Calculated properties

* O-vacancy center (2 adjacent O exchanged for 2 N) near the interface in model 2 of the all-amorphous SiO<sub>2</sub>-on-InGaZnO<sub>4</sub> heterostructure, a-InGaZnO<sub>4</sub> side of interface 2, d = 0.5 Å: HSE06 (remark: one site in one model; the defect moves or rebonds away from this site; this method missed its lab check) isotropic N-14 hyperfine coupling constant of the atom with the largest spin density, charge state +3 31.5 MHz
* V_O with added N near the a-HfO<sub>2</sub>/a-In<sub>2</sub>O<sub>3</sub> interface, a-In<sub>2</sub>O<sub>3</sub> side of interface 1, d = 2.4 Å: HSE06 (remark: one site in one model; this method missed its lab check) isotropic N-14 hyperfine coupling constant of the atom with the largest spin density, charge state +4 47.3 MHz
* V_O with added N near the a-Al<sub>2</sub>O<sub>3</sub>/a-InGa<sub>3</sub>Zn<sub>2</sub>O<sub>8</sub> interface, a-Al<sub>2</sub>O<sub>3</sub> side of interface 1, d = 5.2 Å: HSE06 (remark: one site in one model; this method missed its lab check) isotropic N-14 hyperfine coupling constant of the atom with the largest spin density, charge state 0 25.6 MHz
* defect complex of N_O and F near the interface of amorphous Al<sub>2</sub>O<sub>3</sub> on amorphous InGaZnO<sub>4</sub>, a-InGaZnO<sub>4</sub> side of interface 1, d = 2.5 Å: HSE06 (remark: one site in one model; this method missed its lab check) isotropic N-14 hyperfine coupling constant of the atom with the largest spin density, charge state +2 25.8 MHz